Simulation summary

Crystal; Space group; Theory; Nearest neighbours (As–As) [Å]; Nearest neighbours (Sr–As) [Å]
Sr5As4; Cmce; r²SCAN+rVV10; 2.54; 3.11